{"compound": "AlWO2Cl4", "space_group": "Cmcm", "method": "r2SCAN+U+rVV10", "cell volume per atom [Å³ per atom]": 25}